At the B3LYP-D4/C-PCM with 12 explicit outer waters level, aqueous [Ce(C2H4NO2)2(OH)(H2O)3] (dodecahedral, doublet, ligand bound by 2 amine N and 2 carboxyl O; ligand, in any protonation state: glycinate) shows an average bond distance between Ce and the carboxyl O of the ligand of 2.517 Å, a mean coordination bond length ⟨Ce–N(amine)⟩ of 2.689 Å, a mean bond length ⟨Ce–OH⟩ of 2.365 Å, a ⟨r(Ce–OH2)⟩ of 2.650 Å, a number of solute–outer water hydrogen bonds with the solute as donor of 8 and a H-bond count with outer waters (solute as acceptor) of 8.